DFT results

## GaN(10-10) surface with one NH2 on every surface Ga atom and one H on every surface N atom, etch step *Ga + *NH2 + HCl(g) → *Ga-Cl + NH3(g) (HCl turning NH2 into NH3; once the site has reacted with 1 HCl), simulation box with 0.99 nm² in-plane area
r2SCAN+rVV10 results
remark: includes the relief of any strain from the step before; other bonds change too
highest occupied orbital energy ε_HOMO of the slab relative to E_vac (post-step, any volatile product removed): -6.34 eV
vacuum-referenced energy of the slab's lowest unoccupied state after reaction and desorption of any volatile product: -4.28 eV
Δμ per cell along the outward normal (final minus initial surface, any gaseous product removed): -0.68 e Å

## ZrO2:Ga (Pca2₁, 6.25% cation-site substitution, 1.56% of O sites vacant for charge balance), (001) film, -3% biaxial strain, Zr30Ga2O63 SQS cell, homogeneous polarization switching via Pbcm with O crossing the cation planes
LDA results
remark: the same calculation in r2SCAN+rVV10 missed its lab check; real films switch at far lower fields
homogeneous-switching coercive field from the path's steepest slope, forward: 12.9 MV/cm
intrinsic coercive field from the maximum slope of the switching path, backward: 11.1 MV/cm

## Al(CH3CH(CH2)CH3)(N(CH3)2) adsorbed on Al-terminated D023-ZrAl3(110)
rev-vdW-DF2 results
carbon–nitrogen bond length in the adsorbate: 1.48 Å

## Ge, substitutional I atom (IGe)
DD-RSH-CAM results
remark: an unsure finite-size correction; spin-orbit coupling matters here, and is left out; a charge may not be stable; this method missed its lab check
(0/1-) charge transition level above the VBM: 0.63 eV
(0/1-) charge transition level below the CBM: 0.08 eV

## ZrSiO4 (I41/amd), Y on Zr's site, charge 0, spin 1/2, about C1 symmetry, nucleus: Y with 8 O at 2.22 to 2.39 Å, part of the defect, 4.83 Å from the atom with the most spin
HSE06 results
remark: the defect's images may have set the spin's place; the isotropic part lacks core polarization
⁸⁹Y HFC principal value (smallest in magnitude): -1.08 MHz
intermediate-magnitude principal value of the ⁸⁹Y hyperfine tensor: -1.08 MHz
largest-magnitude principal value of the ⁸⁹Y hyperfine tensor: -3.17 MHz

## Co at the coincidence interface of Ir(111) with β-Si3N4(0001), one solute atom per 1.60 nm², matched at 25:3 surface cells, rotated by 30°, Si3N4 strained by 3.2% and 3.2%
RPBE results
remark: not checked against measurements; an idealized interface, with no sites tried inside the Si3N4
solute segregation energy to the lowest-energy site from a substitutional site in bulk Ir (negative if bound): -0.39 eV

## HCOOH* → CHOH* + O* on Ir(211) already carrying 9.1 × 10¹⁴ CO/cm², slab area 1.09 × 10⁻¹⁴ cm² per cell
harmonic transition-state theory on rev-vdW-DF2 results
remark: this method missed its lab check on clean surfaces' barriers; the barrier may be too high, as the path starts above the reactants' lowest state
log10 of the forward rate coefficient in s⁻¹ at 200 °C: -2.3
log10 of the forward rate coefficient in s⁻¹ at 300 °C: 0.3
log10 of the forward rate coefficient in s⁻¹ at 400 °C: 2.1
log₁₀(k_−1/s⁻¹), reverse step, per site with θ = 1 for each reacting adsorbate, T = 300 °C: 8.6
log₁₀ of the reaction probability per gas-surface collision at 300 °C, without blocking by the layer: -12.6

## CuCl adsorbed on Al-terminated θ-CuAl2(001) precovered with 5.5 Cu per nm², 1.46 nm² cell
optB88-vdW//rev-vdW-DF2 results
remark: the same calculation in rev-vdW-DF2 missed its lab check on clean surfaces; an adsorbed state may be short-lived; the layer has a lower arrangement that the search missed
surface binding energy of the adsorbate, Eb (negative if bound): -3.65 eV

## α-quartz SiO2 (P3_221, No. 154), complex of H at an interstitial site and P substituting for Si (H_{i}–P_{Si}), spin magnetic moments of 1 and 0 μB in charge states +1 and 0, respectively, metastable in charge state +1
r2SCAN results
remark: one charge is never the lowest (negative U); such energies were too low in their lab check
Eem for electron capture at q = +1 (vertical, if radiative): 1.08 eV
vertical photoionization energy for hole emission from charge state +1: 5.53 eV

## zinc-blende-type GaN alloyed with Zn and W at cation fractions of 12.5% and 4.17%, respectively, relaxed lattice parameters and positions (zero stress), one Ga40Zn6W2N48 SQS, no configurational averaging
PBEsol results
remark: not checked against measurements
relative energy with respect to the wurtzite phase: 1.8 meV per formula unit

## NiSi2 (Fm-3m, No. 225), F diffusing interstitially, HF and H2 partial pressures of 1 bar each, dilute-solution approximation, compound formation neglected
RPBE + harmonic transition-state theory on rescaled r2SCAN geometries and vibrations results
remark: not checked against measurements
log10 permeability in atoms/(m·s) at 100 °C: -28.9
log10 permeability in atoms/(m·s) at 400 °C: -7.9
log10 permeability in atoms/(m·s) at 800 °C: 1.9

## diffusion of the interstitial C along the coincidence interface of tetragonal MoSi2(110) with N-terminated WC-type TaN(0001), domain-matched at 4:9 surface unit cells, 0.1° twist, TaN carrying strains of 2.8% and 2.5%
r2SCAN results
remark: this method missed its lab check; an idealized interface; metastable, as the host can rebuild around the defect; some host atoms leave their sites in the lowest form
defect segregation energy with respect to bulk MoSi2 (negative = bound): -3.40 eV

## bixbyite In2O3, complex of Zn substituting for In and Ge substituting for In (ZnIn–GeIn), charge +1, spin 1/2, on the In site with 6 O at a mean 2.18 Å and the In site with 6 O at a mean 2.19 Å, about C1 symmetry, nucleus: In with 6 O at 2.11 to 2.43 Å, 2.43 Å from the atom with the most spin
HSE06 results
remark: a lower, rearranged state exists
e²Qq/h of ¹¹⁵In: -134 MHz
electric field gradient asymmetry parameter: 0.19
local spin population from Voronoi analysis: -0.004 electrons
atomic s spin population ρs (PAW sphere): -0.008 electrons
p-projected spin magnetization within the atom's PAW sphere: -0.005 electrons
atomic d spin population ρd (PAW sphere): 0.007 electrons

## amorphous In-Ga oxide (In:Ga = 2:1), Ga atom (bonded to 4 O; to 5 O without the defect; 3.38 Å from the defect) at an O vacancy (charge 0; the missing O was bonded to 1 In and 2 Ga; nearest metals In at 1.5 Å, Ga at 1.9 Å, In at 3.2 Å, Ga at 3.2 Å and Ga at 3.4 Å)
r2SCAN results
remark: such values missed their lab check; a learned potential made the glass; includes a lasting rearrangement of the glass; the sign means little, as η is near 1
gallium-71 quadrupolar coupling C_Q: -19.0 MHz
quadrupolar asymmetry parameter ηQ: 0.99

## 4H-SiC, complex of Cl substituting for C and Be substituting for Si (ClC–BeSi), hk pair with h on the C sublattice and k on the Si sublattice, net magnetic moment 1 μB when the charge is 0 and 0 μB when it is -1
HSE06 results
remark: depends on the cell's size
(0/1-) charge transition level above the VBM: 2.85 eV
(0/1-) charge transition level below the CBM: 0.29 eV

## InP, complex of O substituting for P and N substituting for P (OP–NP), charge +1, Cs symmetry, local vibrational mode: the highest of 6, mainly a stretch of In-N
r2SCAN results
remark: the structure may be metastable in r2SCAN
ν_harm: 488 cm⁻¹
ω_harm (64-site cell, 1 k-point): 481 cm⁻¹
harmonic wavenumber after ¹⁴N → ¹⁵N isotopic substitution at the defect N atom: 472 cm⁻¹

## gas-phase abstraction Ir(CH3NC(CH3)NCH3)(CO)2 + NH2 → Ir(CH3NC(CH3)NCH2)(CO)2 + NH3, Me-amd: N,N'-dimethylacetamidinate
ωB97M-V//ωB97X-D3(BJ) results
κ_Eckart (highest TS, 100 °C): 1
κ_Eckart (highest TS, 200 °C): 1
κ_Eckart (highest TS, 300 °C): 1
κ_Eckart (highest TS, 400 °C): 1

## GaN (hexagonal, P63mc) with 6.25% P occupancy on the N site (2.7×10²¹ cm⁻³), non-SOC calculation, ordered array of neutral impurities, host at its undoped r2SCAN lattice constants
HSE06 on r2SCAN geometries results
remark: not checked against measurements
ΔEC on doping (host-core aligned): 0.076 eV
retained spectral weight at the conduction band minimum (CBM): 88 %
CBM weight on P: 1.1 %

## interstitial Mo inside the layer in free-standing monolayer 2H-WS2
r2SCAN+rVV10 results
remark: the same atoms are lower as another defect; not checked against measurements
uncharged-defect formation energy (μ_Mo from bulk bcc Mo): 5.22 eV

## conversion of adsorbed Mo(NH3)Cl3 to adsorbed Mo(HCl)(NH2)Cl2 on Mo/N-terminated β-Mo2N(001)
harmonic transition-state theory on RPBE//rev-vdW-DF2 results
remark: the barrier may be far too high, as the path may not begin at the reactant's lowest pose; only an estimate, as no saddle converged
log10 of the forward rate coefficient in s⁻¹ at 200 °C: -3.1
log10 of the forward rate coefficient in s⁻¹ at 300 °C: -0.3
log10 of the forward rate coefficient in s⁻¹ at 400 °C: 1.6
log10 of the reverse rate coefficient in s⁻¹ at 300 °C: 9.5

## ZnSe, complex of N substituting for Se and Al substituting for Zn (NSe–AlZn), charge 0, C3v symmetry, atom: the defect's Al, with 1 N and 3 Se as neighbours
r2SCAN results
highest local vibrational mode (LVM) frequency with only this atom allowed to move: 425 cm⁻¹
Einstein-oscillator wavenumber ν̃_E for one atom vibrating along its second-stiffest axis in an otherwise rigid lattice: 288 cm⁻¹
lowest principal Einstein frequency of the atom with the rest of the lattice held fixed: 287 cm⁻¹

## substitutional Sn on an Ga site with added F near the amorphous HfO2/amorphous InGaZnO4 interface, distance from interface 1 into the amorphous InGaZnO4: 2.9 Å
HISS results
remark: one site in one model; its depth differs with its charge; not checked against measurements
passivation energy with respect to molecular F2 for EF at midgap of amorphous InGaZnO4 (exothermic < 0): -2.18 eV
passivation reaction energy at the midgap Fermi level of amorphous InGaZnO4, HF consumed and 1/2 H2 formed (negative if exothermic): 0.86 eV

## the reaction Hf(N(CH3)2)4* + H* → Hf(N(CH3)2)3* + HN(CH3)2* on Si-terminated HfSi(210) (axes b < c < a)
harmonic transition-state theory on RPBE//rev-vdW-DF2 results
remark: the saddle is only one stage's, and another may be higher; DFT didn't follow the whole path
lg(kf/s⁻¹) at 200 °C, site-normalised, unit coverages: 2.8
lg(kf/s⁻¹) at 300 °C, site-normalised, unit coverages: 4.6
lg(kf/s⁻¹) at 400 °C, site-normalised, unit coverages: 5.9
log₁₀(k_−1/s⁻¹), reverse step, per site with θ = 1 for each reacting adsorbate, T = 300 °C: -9.1

## Si–O bond scission in Si(OH)3-OSi(OH)2F, a molecular model of SiO2, via acidic hydrolysis with H3O⁺ in water, associative alternative to the lowest reaction path identified, at 1 M etchant with 3 more explicit waters
PBE0-D3(BJ)/SMD//B3LYP-D4 results
remark: this method missed its lab check; probably too high, as the hydronium must stay beside the bond
activation free energy at 25 °C (largest rise from the reactants or any earlier minimum): 100.4 kJ/mol